Calculated properties

According to r2SCAN, AuZn deposited on Si(111) has an interfacial energy of 0.61 J m-2.
According to r2SCAN, TaRu deposited on CdTe(001) has an interfacial energy of 0.65 J m-2.
According to r2SCAN, CaAl₂ deposited on ZnO(000-1) has an interfacial energy of -5.15 J m-2.
According to r2SCAN, PdGe deposited on GaAs(001) has an interfacial energy of 0.83 J m-2.